- thermal ALD of Rh on Rh(111) from [RhCl(PF3)2]2, then H2, doses: 10 Pa for 2 s then 100 Pa for 10 s, with 5 s purges: a mean-field microkinetic model on rev-vdW-DF2 (worse than guessing on published processes) (remark: this model missed its lab check; unlimited, CVD-like growth from an endless supply of gas, with solid Rh2P favoured) net growth per cycle (GPC) of Rh at 400 °C 2.1 atoms/nm²